rutile tin(IV) oxide (P42/mnm), Sn-site Ir (Ir_Sn), charge +2, spin 1/2, about D2h symmetry, nucleus: O with 3 Sn at 2.05 to 2.08 Å, 3.8 Å from the atom with the most spin, mean of 4 alike / r²SCAN on HSE06 geometries / oxygen-17 quadrupole coupling constant (QCC) 6.43 MHz / Voronoi spin population of the atom 0.008 electrons
tetragonal (P42/nmc) ZrO2 with Ga on 6.25% of the cation sites and compensating vacancies on 1.56% of the O sites, clamped to the polar phase's (001) plane at -1% biaxial strain, in its own lowest orientation, one quasi-random Zr30Ga2O63 cell / PBEsol (remark: the same calculation in r2SCAN+rVV10 missed its lab check) / relative energy (polar Pca2_1 film = 0) -5.2 meV per formula unit
Ga dangling bond with three N back-bonds plus an added Br atom near the interface between SiO2 and the polar faces of GaN, d = 0.7 Å into GaN, interface 1: Ga-polar GaN(0001)/SiO2 / r2SCAN (remark: one site in one model; one charge is only metastable; a lower structure may be missing; the passivant doesn't stay bonded at the defect; the defect moves or rebonds away from this site; the same calculation in HSE06 missed its lab check) / 0/-1 trap level above the GaN valence band edge 2.90 eV
fivefold-coordinated site on the α-AlF3 (01-12) surface, ligand transfer F* + Ga(NMe2)3 → NMe2* + GaF(NMe2)2, which hands NMe2 to a top Al atom (originally bonded to 5 F), surface area of 1.92 nm² per cell / HSE06-D3(BJ)//r²SCAN+rVV10 (remark: r2SCAN+rVV10 missed its lab check on barriers; a higher saddle may lie on the way; a lower path may exist; the saddle may be that of another motion) / energy barrier from the adsorbed state 1.75 eV / ΔETS (relative to the separated reactants) -1.40 eV / transition-state energy relative to the adsorbed products 0.77 eV
monoclinic HfO2 (P21/c), Nb on Hf's site next to interstitial O, charge 0, spin 1/2, about C1 symmetry, nucleus: O with 3 Hf at 2.05 to 2.10 Å, 4.4 Å from the atom with the most spin / r²SCAN on HSE06 geometries (remark: this charge is never the stable one; in a test radical the isotropic part was over 25% off the all-electron value) / isotropic ¹⁷O hyperfine constant A_iso -6.55 MHz / ¹⁷O dipolar hyperfine coupling T (A∥ = a_iso + 2T) -3.68 MHz
hydrogenated amorphous silicon-carbon alloy (a-SiC:H) with 42 at.% H (model composition Si40C44H60), reaction Si-H + H2S → Si-SH + H2 of one molecule with one Si-H bond, at one Si–H bond of length 1.49 Å chosen for a low saddle-point energy, with nearest neighbours 1 H and 3 C for the attacked atom and 1 Si for the leaving atom / r²SCAN+rVV10 (remark: barely checked against measurements; the glass is a bond-switching model; probably about 0.2 eV too low, to judge by coupled cluster on molecules) / barrier height ΔE‡ relative to the infinitely separated molecule and glass 1.46 eV / activation energy relative to the molecule's lowest-energy state next to the bond 1.48 eV
cubic trimolybdenum silicide (Pm-3n), vacancy-mediated Zn diffusion, Mo sublattice, paired with V_Mo, rich limits at the elemental references or the onset of spontaneous vacancy formation, other compounds not considered / PBEsol on r²SCAN geometries (remark: the same calculation in r2SCAN missed its lab check; an upper bound; diffusion in real samples may be far faster) / Ea for diffusion, equilibrium cv, Mo-rich 4.15 eV / Ea for diffusion, equilibrium cv, Si-rich 3.66 eV
amorphous In-Ga-Zn oxide (In:Ga:Zn = 3:1:1), In atom (bonded to 5 O and 1 H; to 5 O without the defect; 1.95 Å from the defect) at interstitial H (charge -1; as H on metal; nearest metals Zn at 1.9 Å, In at 1.9 Å, In at 2.1 Å, In at 3.1 Å and In at 3.2 Å) / HSE06 on r²SCAN geometries (remark: such values missed their lab check, which had only other elements; a learned potential made the glass; usually not the lowest form at this charge; includes a lasting rearrangement of the glass) / ¹¹⁵In C_Q -245 MHz
initially bare Si(111), with adatoms and rest atoms (2×2), after adsorbing 2.6 I per nm², 1.53 nm² cell / r²SCAN+rVV10 (remark: a rebuilt layer, which a real surface needn't reach; this method missed its lab check on level shifts) / ΔV_vac relative to the unmodified surface, referenced to the bulk-like potential in the slab interior 0.16 eV
the gas-phase abstraction Ni(tmeda)Cl2 + Cl → Ni(CH3N(CH2)CH2CH2N(CH3)CH3)Cl2 + HCl, tmeda: tetramethylethylenediamine / PW6B95-D3(BJ)//ωB97X-D3(BJ) (remark: the same calculation in ωB97M-V missed its lab check on transition metals' reaction enthalpies; spin-contaminated) / 298 K reaction enthalpy -93.8 kJ/mol
amorphous InZnO_x (In/Zn = 1/5), Zn atom (bonded to 4 O; to 5 O without the defect; 3.79 Å from the defect) at interstitial H (charge -1; as a hydroxyl; nearest metals Zn at 2.5 Å, Zn at 2.5 Å, Zn at 2.5 Å, Zn at 2.6 Å and Zn at 3.1 Å) / HSE06 on r²SCAN geometries (remark: such values missed their lab check; a learned potential made the glass; it may ionize in a larger cell; metals trap two of the electrons, and in HSE06 such forms are almost never as stable as charge +1) / ⁶⁷Zn quadrupole coupling constant (C_Q) -23.4 MHz
In-Ga-Zn oxide (amorphous, 2:1:3 metal atomic ratio), Zn atom (bonded to 4 O; 3.58 Å from the defect) at an O vacancy holding one H (charge +1; as H on metal; the missing O was bonded to 1 Ga and 3 Zn; nearest metals Zn at 1.8 Å, Zn at 2.0 Å, Zn at 2.3 Å, Ga at 2.9 Å and Zn at 3.4 Å) / r2SCAN (remark: not checked against measurements; a learned potential made the glass; without the cell's charged background, about 0.2 eV higher per unit of positive charge; with the core hole its sign may differ) / initial-state Zn 1s core-level binding energy shift relative to the Zn average in the defect-free film 0.23 eV / Zn 1s BE shift (initial state only, same atom, defective minus pristine) -0.03 eV
2H-aluminium nitride, Zr–Ti defect pair (Zr_Al–Ti_Al), charge -1, spin 1/2, about Cs symmetry, nucleus: Al with 4 N at 1.80 to 1.91 Å, 3.19 Å from the atom with the most spin, mean of 2 alike / HSE06 (remark: the ground state is unsure) / aluminum-27 nuclear quadrupole coupling eQV_zz/h -4.80 MHz / EFG asymmetry parameter η 0.76 / Voronoi spin population of the atom 0.008 electrons / s-projected spin magnetization within the atom's PAW sphere 0.002 electrons / site-projected net spin of p character (PAW sphere) 0.003 electrons / Nd↑ − Nd↓ in the atom's PAW sphere 0.001 electrons
single Na atom on unsupported pristine trigonal-prismatic (1H) monolayer WSe2 at 2% equibiaxial tensile strain / HSE06+rVV10 on r²SCAN+rVV10 geometries (remark: the same calculation in r2SCAN+rVV10 missed its lab check) / adsorption energy at the most stable site, relative to the isolated atom (positive = bound) 1.05 eV / energy at the penetration transition state, referenced to the free atom 3.87 eV
(111)-oriented bixbyite In2O3 with a bare surface, C atom (bonded to 2 O and C, and to O of the surface) of intact adsorbed acetic acid, adsorbed at an areal density of 0.56/nm² / HSE06 ΔSCF on r²SCAN+rVV10 geometries (remark: at best metastable, as a reacted form is lower) / BE(C 1s) relative to E_vac of the surface prior to adsorption (single-line experimental calibration) 293.32 eV
hydroxylated (101) face of α-cristobalite SiO2 with 4.9 OH nm⁻² present as single silanols, band of the symmetric C-H stretch of CH3 bonded to O (3 modes per cell) at the reacting site before the step O-Hf(OMe)3* → O-HfH(OMe)2* + H2C=O (earlier: Hf(OMe)4 monomer binds at O-H and loses OMe as MeOH), in-plane cell area of 1.6 nm² / r²SCAN+rVV10 (remark: not checked against measurements) / IR intensity per cell with the field normal to the surface 88 km/mol